DFT results

Crystal & Method & Remark & log10(k$_{∞}$/cm³ molecule⁻¹ s⁻¹) at 100 °C & log10(k$_{∞}$/cm³ molecule⁻¹ s⁻¹) at 200 °C & log10(k$_{∞}$/cm³ molecule⁻¹ s⁻¹) at 300 °C & log10(k$_{∞}$/cm³ molecule⁻¹ s⁻¹) at 400 °C \\
\hline
reaction of ZnCl$_{2}$ with SiH$_{2}$Cl$_{2}$ to form Zn(SiHCl$_{2}$)Cl and HCl in the gas phase & transition-state theory with Eckart tunneling on CCSD(T)//ωB97X-D3(BJ) & not checked against measurements; its basis overbinds saddles with such heavy atoms, so the barrier is probably too low & -36.8 & -31.8 & -28.5 & -26.2 \\